Computed values

β-Si3N4(0001) functionalized with 6.0 Si–H bonds per nm² and 6.0 NH per nm², recoil ejection of H from the surface, one trajectory with 5.23 eV imparted along the outward normal to H lying 0.37 Å below the uppermost atom and held to the surface by 1 H-N bond, 1.50 nm² surface cell at 0 K by r²SCAN molecular dynamics -> force on H at 1.84 fs (positive back toward the surface) 5.32 eV/Å, force on H at 4.6 fs (positive back toward the surface) 2.78 eV/Å, force on H at 10.62 fs (positive back toward the surface) 0.14 eV/Å, force on H at 18.39 fs (positive back toward the surface) 0.01 eV/Å, force on H at 26.32 fs (positive back toward the surface) 0.03 eV/Å, force on H at 34.43 fs (positive back toward the surface) 0.02 eV/Å
H/Si(111) (initially one H atop each surface Si) with 5.2 × 10¹⁴ cm⁻² of added HCl, recoil ejection of H from the surface, one trajectory with 4.203 eV imparted along the outward normal to H lying 2.27 Å below the uppermost atom and held to the surface by 1 H-Si bond, 1.15 nm² surface cell at 0 K by r²SCAN molecular dynamics -> force on H at 1.94 fs (positive back toward the surface) 1.92 eV/Å, force on H at 4.11 fs (positive back toward the surface) 2.66 eV/Å, force on H at 6.85 fs (positive back toward the surface) 2.46 eV/Å, force on H at 11.13 fs (positive back toward the surface) 0.93 eV/Å, force on H at 17.61 fs (positive back toward the surface) 0.34 eV/Å, force on H at 29.04 fs (positive back toward the surface) -0.09 eV/Å